At the rev-vdW-DF2//r2SCAN+rVV10 level, the reaction Ru(EtCp)2 → C14H17Ru* + H* (by C-H scission; Ru(EtCp)2 = bis(ethylcyclopentadienyl)ruthenium) at a full inhibitor layer of butanethiol (bound by BuSH → C4H9S* + ½ H2; 5.7 per nm²), less one molecule per cell, on clean Ru(0001) (1.57 nm² cell) (remark: not checked against measurements) shows a final-state energy with products adsorbed, relative to reactants at infinite separation of 0.14 eV.
At the a collision-limit estimate on CCSD(T)//PBE0-D3(BJ) level, the gas-phase reaction AsMeCl2 → AsCl2 + Me (remark: not checked against measurements) shows a log₁₀ of the upper-bound high-pressure-limit rate coefficient in s⁻¹ at 200 °C of -10.8, a log₁₀ of the upper-bound high-pressure-limit rate coefficient in s⁻¹ at 300 °C of -5.7 and a log₁₀ of the upper-bound high-pressure-limit rate coefficient in s⁻¹ at 400 °C of -2.2.
According to harmonic transition-state theory on RPBE//rev-vdW-DF2, dissociation of adsorbed O$_2$ into 2 adsorbed O atoms on Cu(111) has a log10(k$_f$/s⁻¹) at 200 °C of 11.9, a log10(k$_f$/s⁻¹) at 300 °C of 12.1, a log10(k$_f$/s⁻¹) at 400 °C of 12.3, a log10 of the reverse rate coefficient in s⁻¹ per surface site at 300 °C, for unit coverages of the reacting species of -7.8 and a common logarithm of the reaction probability per molecule striking the surface from the gas at 300 °C of -3.1.
According to RPBE ΔSCF on r2SCAN+rVV10 geometries, a C atom (bonded to 3 H and N; 2.8 Å above the adsorbate-free surface's top heavy atom; one of 4 alike) of intact adsorbed Sn(NMe2)4 on clean Mo(110) (coverage 0.89 per nm²) (remark: not checked against measurements; at best metastable, as a reacted form is lower) has a C 1s binding energy shift with respect to C bound to 3 H and one N in gas-phase TDMASn after adding the work function of the adsorbate-free surface of -1.17 eV.
According to r2SCAN+rVV10, MoO2Cl2 adsorbed on 2×1-reconstructed Si(100) with both atoms of each dimer terminated by one Cl apiece (1.18 nm² cell) has an adsorption-induced change in cell dipole moment, positive with the positive end outward of -0.21 e Å, a ΔZPE for adsorption of 0.01 eV and a harmonic entropy change of adsorption, ΔS$_{ads}$(250 °C, 1 bar) of -157 J/(mol K).
At the ωB97X-D3(BJ) level, gaseous SnMeI2⁺ (singlet, cation of: diiodo(methyl)tin) shows a ZPVE of 1.031 eV, a lowest harmonic vibrational wavenumber of 55 cm^-1 and a highest harmonic frequency of 3208 cm^-1.
At the RPBE//rev-vdW-DF2 level, atomic I overlayer on the Ni-Si co-terminated (111) face of NiSi (1.16 nm² cell) (remark: not checked against measurements) shows an average formation energy per adsorbate at a coverage of 6.0 nm⁻², relative to gas-phase I2 of -0.79 eV, an average formation energy per adsorbate at a coverage of 6.9 nm⁻², relative to gas-phase I2 of -0.65 eV and an average formation energy per adsorbate at a coverage of 7.8 nm⁻², relative to gas-phase I2 of -0.51 eV.
According to rev-vdW-DF2, the reaction Ni(dmap)2* → Ni(dmap)* + dmap* on Ni-terminated δ-Ni2Si(100) (axes b < a < c) (dmap: 1-dimethylamino-2-propoxide) (remark: this method puts whole depositions too far uphill) has a Δ$_r$E for separately adsorbed species of -1.80 eV.
At the HSE06 on r2SCAN geometries level, an O atom (bonded to 1 In, 2 Ga and 1 Zn at 1.93 to 2.21 Å) in non-crystalline In–Ga–Zn oxide with [In]:[Ga]:[Zn] = 1:3:2 (defect-free, quenched sample 3) (remark: such values missed their lab check; a learned potential made the glass; the sign means little, as η is near 1) shows a C_Q (e²qQ/h) of ¹⁷O of -2.87 MHz.
According to r2SCAN+rVV10, wurtzite Al0.67Sc0.33N with La on 16.7% of the cation sites ((0001) film at +1% biaxial strain, one quasi-random Al24Sc16La8N48 cell) has an effective coordination number (ECN) of N of 3.4 and an average bond distance of N to its bonded neighbors of 1.998 Å.
According to ωB97M-V//r2SCAN+rVV10, WF6 adsorbed on β-Si3N4(0001) with 6.0 OH and 6.0 NH per nm² (coverage 0.67 per nm², intact) (remark: not checked against measurements; the surface is metastable, as it has a lower form; a bond of the surface opens) has a ΔE$_{ads}$ (negative means binding) of -0.71 eV.
At the r²SCAN level, a N dopant on an O site next to an O vacancy in indium gallium zinc oxide (InGaZnO$_4$) (space group P2/m, no. 10) (with its cations ordered, on the O site with 2 Ga + 2 Zn neighbours at a mean 1.99 Å and the O site with 2 Ga + 2 Zn neighbours at a mean 1.99 Å, net spin 1 μB at charge +2 and 0 μB at charge +1, in a metastable form at charge +2) (remark: the pair isn't bound at some charges; one charge would lose its carrier to a band; such values missed their lab check) shows an effective mode energy in charge state +2, one-dimensional +2/+1 configuration coordinate of 25 meV, a ΔE$_{rel}$ at q = +1, initial geometry q = +2 of 0.68 eV, a Huang–Rhys factor S for relaxation in charge state +1 from the geometry of charge state +2 of 18, an effective mode energy in charge state +1, one-dimensional +2/+1 configuration coordinate of 30 meV and an emission FWHM at 0 K for electron capture in charge state +2 of 0.42 eV.
At the transition-state theory with Eckart tunneling on ωB97M-V//ωB97X-D3(BJ) level, Ir(acac)(cod) + H$_2$ → IrH$_2$(acac)(cod) (oxidative addition, gas phase) (acac: acetylacetonate, cod: 1,5-cyclooctadiene) (remark: this method missed its lab check on rates; may be far slower at low pressure) shows a log₁₀ of the rate coefficient in cm³ molecule⁻¹ s⁻¹ at 100 °C in the high-pressure limit of -19.5, a log₁₀ of the rate coefficient in cm³ molecule⁻¹ s⁻¹ at 200 °C in the high-pressure limit of -17.9, a log₁₀ of the rate coefficient in cm³ molecule⁻¹ s⁻¹ at 300 °C in the high-pressure limit of -16.9 and a log₁₀ of the rate coefficient in cm³ molecule⁻¹ s⁻¹ at 400 °C in the high-pressure limit of -16.1.
According to r2SCAN ΔSCF on r2SCAN+rVV10 geometries, a surface O atom (bonded to 3 Al, and to Ti of the adsorbate; level with the adsorbate-free surface's top heavy atom; one of 3 alike) beside reacted TiI4 (split into I3Ti (on Al and O) and I (on Al)) on clean α-Al$_2$O$_3$(0001) (coverage 0.73 per nm²) (remark: its lab check passed, but had no case like this; other products may be lower) has an O 1s initial-state shift vs. the substrate line of 1.98 eV.
According to LDA, NaCl-type MgO with 8 Be substituted for Mg per 16 formula units (lowest arrangement found, stress-free, space group P1, pseudocubic axes a ≤ b ≤ c) (remark: the same calculation in PBEsol on the r2SCAN+rVV10 structure missed its lab check; the rock-salt cell is probably only metastable; the rock-salt cell is far from its ideal form) has an ε$_∞$,aa of 3.04, a high-frequency dielectric constant along b of 3.01 and an ε$_∞$ (E ∥ c) of 3.03.
At the HSE06 on r2SCAN+rVV10 geometries level, charge-compensated Ca-doped tetragonal Hf$_{0.5}$Zr$_{0.5}$O$_2$ (P42/nmc) with Ca on 3.12% of cation sites and vacancies on 1.56% of O sites (clamped to the polar phase's (001) plane at -3% biaxial strain, in its own lowest orientation, one quasi-random Zr16Hf15CaO63 cell) (remark: not checked against measurements) shows a HOMO energy relative to the polar Pca2_1 film, anion-aligned of 0.01 eV and a conduction band edge relative to that of the polar Pca21 film, with levels aligned at the anions of 0.33 eV.
According to HSE06 on r2SCAN geometries, a Zn atom (bonded to 5 O; 3.49 Å from the defect) at interstitial H (charge -1; as H on metal; nearest metals In at 1.8 Å, Ga at 2.6 Å, Zn at 2.7 Å, Zn at 2.7 Å and In at 2.7 Å) in amorphous In-Ga-Zn oxide (In:Ga:Zn = 2:1:1) (remark: such values missed their lab check; a learned potential made the glass; usually not the lowest form at this charge; includes a lasting rearrangement of the glass) has a ⁶⁷Zn C_Q of 21.9 MHz.
At the scalar-relativistic r2SCAN level, a two-atom system of uncharged O and Pd in free space (lowest electronic state found, the interaction energy over the bare nuclei's repulsion) (remark: not checked against measurements) shows a Coulomb screening function at an internuclear distance of 1.1 Å of 0.00497, a Coulomb screening function at an internuclear distance of 1.2 Å of 0.00281, a Coulomb screening function at an internuclear distance of 1.3 Å of 0.00132, a Coulomb screening function at an internuclear distance of 1.4 Å of 0.000321, a Coulomb screening function at an internuclear distance of 1.5 Å of -0.000331 and a Coulomb screening function at an internuclear distance of 1.6 Å of -0.000733.
According to rev-vdW-DF2, the C$_2$H$_6$ adsorbate on the Al/Sc-terminated Al$_3$Sc(111) facet has a maximum C-H bond length within the adsorbate of 1.11 Å and an intra-adsorbate C–C bond length of 1.52 Å.
At the PBEsol ΔSCF on r2SCAN+rVV10 geometries level, an O atom (in C2F3O2; bonded to C; accepting an H bond from O) of the adsorbed product of the step OH* + CF3COOH → O2CCF3* + H2O on TiO$_2$(001) (anatase, hydroxylated, terminal OH at 4.7 nm⁻²) (coverage 0.78 per nm²) (remark: its lab check passed, but had no case like this; the real surface's full reconstruction is left out; the product may have lower forms) shows an O 1s core-electron binding energy (CEBE) from the adsorbate-free substrate's vacuum level on a scale anchored to one measured line of 537.61 eV and an O 1s core-level shift with respect to the substrate line of 1.93 eV.
According to HISS, a Sn dopant on a Hf site in monoclinic HfO$_2$ (net spin 0 μB at charge 0 and 1 μB at charge -1) (remark: one charge is never the lowest (negative U); from an extrapolated curve; such values missed their lab check) has a ΔE$_{rel}$ at q = -1, initial geometry q = 0 of 1.28 eV and a Huang–Rhys factor S for relaxation in charge state -1 from the geometry of charge state 0 of 27.
According to optB88-vdW//r2SCAN+rVV10, the reaction O-H* + Ru(EtCp)2 → O-Ru(EtCp)* + EtCpH (Ru(EtCp)2 = bis(ethylcyclopentadienyl)ruthenium) at a full inhibitor layer of dichlorodimethylsilane (bound by SiMe2Cl2 + H* → SiC2H6Cl* + HCl; 2.8 per nm²), less one molecule per cell, on amorphous SiO$_2$ with 4.1 OH/nm² (1.45 nm² cell) (remark: not checked against measurements; one patch of a glass that a learned potential made; the slab has a lower form) has a TS energy relative to separated reactants of 1.23 eV, an activation barrier from the adsorbed state of 2.38 eV, a final-state energy with products adsorbed, relative to reactants at infinite separation of 0.64 eV and a ΔE$_{rxn}$ (separated reactants → separated products) of 1.54 eV.
According to ωB97M(2) with measured sublimation enthalpies and rev-vdW-DF2's formation energy of the solid, the reaction Co(CH2CHCH2)(CO)3(g) + 2 SiH4(g) → CoSi2(s) + CH3CHCH2(g) + 3 CO(g) + 7/2 H2(g) (remark: the same calculation in ωB97M-V missed its lab check) has a ΔH$_{rxn}$(298 K) of 1.55 eV.
At the r2SCAN+rVV10 on rescaled rev-vdW-DF2 geometries level, substitutional Mn at a lattice site 0.7 Å below the stepped Ir(211) surface (remark: the same calculation in rev-vdW-DF2 missed its lab check on pure metals) shows a substitutional formation energy referenced to a free Mn atom and solid Ir of -4.67 eV and a seg. energy (ref. like site at depth 4.6 Å, negative favors this site) of -0.39 eV.